Simulation summary

[r²SCAN molecular dynamics] fluorinated anatase TiO2(101), with 5.2 terminal F and 5.2 bridging F per nm², recoil ejection of TiF from the surface, one trajectory at a recoil energy of 24.8 eV, collective outward-normal kick to TiF including bridging ligands, 5 Ti-O and 1 F-Ti surface bonds, Ti 2.80 Å below the highest atom, 1.16 nm² cell, 0 K, departing species defined as the kicked atoms and any ligands hanging on them, excluding any that split off: greatest force pulling the departing fragment back = 6.88 eV/Å, rise of the departing fragment at the greatest force = 1.41 Å
[r²SCAN molecular dynamics] fluorinated monoclinic ZrO2(001) with 7.5 bridging F per nm², recoil ejection of Zr from the surface, kick along the outward normal to the Zr atom, which has 4 Zr-O and 2 Zr-F bonds to the surface and lies 1.14 Å below the highest atom, 1.07 nm² cell at 0 K, one trajectory after a recoil of 13.94 eV, the departing fragment being the kicked atoms with any ligands that hung on them, less any that have broken away: greatest force pulling the departing fragment back = 6.29 eV/Å, rise of the departing fragment at the greatest force = 0.52 Å
[r²SCAN molecular dynamics] amorphous HfO2 with 6.7 OH per nm², then modified (OH replaced by Cl: 1.7 per nm²), recoil ejection of HfCl from the surface, kick along the outward normal to the group HfCl as a whole with ligands that it shared with its neighbours, which has 6 Hf-O and 1 Cl-Hf bonds to the surface and whose Hf lies 3.57 Å below the highest atom, 1.19 nm² cell at 0 K, one trajectory after a recoil of 13.71 eV, the departing fragment being the kicked atoms with any ligands that hung on them, less any that have broken away (remark: may be off, as the trajectory didn't conserve energy well; a learned potential made the glass): greatest force pulling the departing fragment back = 7.76 eV/Å, rise of the departing fragment at the greatest force = 0.69 Å
[r²SCAN molecular dynamics] a-Si2N2O (NH2: 1.7 nm⁻², OH: 3.4 nm⁻², NH: 3.4 nm⁻²), recoil ejection of Si(OH) from the surface, outward-normal kick to Si(OH) (1× Si-O, 2× Si-N surface bonds, Si at −2.26 Å relative to the highest atom), 1.18 nm² cell area, 0 K, one trajectory, 21.47 eV recoil, fragment comprising the kicked atoms and ligands that remained bound to them, less any that dissociated (remark: a learned potential made the glass): greatest force pulling the departing fragment back = 9.71 eV/Å, rise of the departing fragment at the greatest force = 0.94 Å